Task: estimate the HSE06 result for triclinic Ti2CoAl2 (P-1, #2).
Answer: DOS near EF (about ±0.4 eV) 0.468 states/eV per atom

Q: What does r2SCAN+D3(BJ) give for monoclinic ZrSnPtSe6 (Cm, #8)?
A: The volume per atom is 24.2 Å3/atom.

Task: estimate the PBEsol+DMFT result for Mn2CoGe (F-43m) (+3% shear strain between [110] and [001]).
Answer: largest local d moment surviving at long times in the paramagnet 3.323 μB and largest instantaneous d-electron local moment 3.526 μB

Q: What does rev-vdW-DF2 give for hexagonal Sc4InAl (P-6m2, #187)?
A: The DOS near EF (about ±0.2 eV) is 1.405 states/eV per atom.